Calculated properties

DFT (r2SCAN) predicts that the tin germanide Sn3Ge2 (space group P-3) has a cell volume per atom of 30.2 A^3/atom.